N_O near the SiO$_{2}$/Si$_{3}$N$_{4}$ interface, 5.2 Å into the amorphous SiO2 from interface 2, at a site bonded to 2 Si by HSE (remark: one site in one model; not converged with the cell's size; this method missed its lab check) -> 0/-1 CTL referenced to the VBM of amorphous Si$_{3}$N$_{4}$ 0.84 eV, thermodynamic transition level (0/-1), energy below the conduction band minimum of amorphous Si$_{3}$N$_{4}$ 3.61 eV, 0/-1 CTL referenced to the VBM of amorphous SiO$_{2}$ 3.20 eV, thermodynamic transition level (0/-1), energy below the conduction band minimum of amorphous SiO$_{2}$ 4.28 eV
N vacancy in the vicinity of the a-Si$_{3}$N$_{4}$/a-Al$_{2}$O$_{3}$ interface, 3.1 Å into the amorphous Si3N4 from interface 2, at a site bonded to 3 Si by TASK (remark: one site in one model; one charge is only metastable; the glass itself may hold the carrier; the carrier is trapped on other atoms nearby; not converged with the cell's size; the same calculation in HSE06 missed its lab check) -> +2/+1 CTL referenced to the VBM of amorphous Si$_{3}$N$_{4}$ -0.59 eV